DFT results

According to PBEsol, the O interstitial solute at the 22° (10 -9 -1 7)/(5 -11 6 7) asymmetric GB in hcp-Ru (stability rank 26 (of 136 sites, from the most stable down) by ML interatomic potential, 0.84 solute atoms per nm² of area) (remark: not checked against measurements; the solute changed the boundary's structure) has a ΔE_seg (reference: solute at its most stable site in bulk Ru, negative = favourable) of -2.14 eV.